Simulation summary

formula  symmetry  system  functional  remark  result
CaScMg4Cu4  P-1  -  DFT-PBEsol  -  N(E) within ~0.2 eV of E_F 0.565 states/eV per atom
Au₅Zn₄Sn  P4/mmm  -  vdW-DF-cx  doubtful  N(E) within ~0.2 eV of E_F 0.271 states/eV per atom
LaRuZn  P6̄2m  -  DFT-PBEsol  -  N(E) within ~0.2 eV of E_F 0.567 states/eV per atom
hafnium disilicide (HfSi₂)  P6₂22  -  r2SCAN-L  -  N(E) within ~0.2 eV of E_F 0.339 states/eV per atom
Ti₃Se₂Te₄  P3̄m1  -  r2SCAN+D3(BJ)  -  N(E) within ~0.2 eV of E_F 0.406 states/eV per atom; modulus of rigidity (Hill average) 22.90 GPa; Young's modulus (Voigt–Reuss–Hill average) 55.96 GPa; elastic stiffness constant C11 94.98 GPa; elastic stiffness constant C12 22.16 GPa; elastic stiffness constant C13 15.33 GPa
Ti₃PbO  Pm3̄m  lattice fixed to that of Ti₃SnO  optB88-vdW  -  N(E) within ~0.2 eV of E_F 1.152 states/eV per atom; spin polarization P close to the Fermi level -11.33 %; maximum local spin moment 0.668 μ_B
NbSn₂Se₆  C2/m  -  r2SCAN+D3(BJ)  -  N(E) within ~0.2 eV of E_F 0.203 states/eV per atom
Ni₃Zn₂Sn  P3̄m1  sheared by +1.2% between the [112̄0] and [0001] axes  DFT (LDA)  -  N(E) within ~0.2 eV of E_F 0.505 states/eV per atom
Zr₃Ir₂PdGaAl₂  Amm2  -  DFT-r2SCAN  -  N(E) within ~0.2 eV of E_F 0.414 states/eV per atom
TaIr₃  I4/mmm  -  optB88-vdW  -  N(E) within ~0.2 eV of E_F 0.587 states/eV per atom; energy difference ΔE with respect to the Pm3̄m phase 68.31 meV/atom
CaAg₂Ge₂  I4/mmm  under biaxial strain of +4.5% in the (001) plane, other dimensions fixed  DFT (LDA)  -  N(E) within ~0.2 eV of E_F 0.324 states/eV per atom
PtCu₅In₄  P3m1  lattice fixed to that of PtCu₅Al₄  DFT-PBEsol  -  N(E) within ~0.2 eV of E_F 0.317 states/eV per atom